Simulation summary

Q: What does hybrid DFT (HSE06) give for a Ge substitutional on N in wurtzite GaN (P6_3mc, no. 186) (charge +1, spin 1, about C3v symmetry, nucleus: Ga with 4 N at 1.94 to 1.96 Å, 3.75 Å from the atom with the most spin, mean of 3 alike) (remark: the isotropic part lacks core polarization)?
A: The ⁶⁹Ga principal hyperfine coupling constant (smallest in magnitude) is -8.14 MHz, the intermediate-magnitude principal value of the ⁶⁹Ga hyperfine tensor is -8.73 MHz and the ⁶⁹Ga principal hyperfine coupling constant (largest in magnitude) is -9.07 MHz.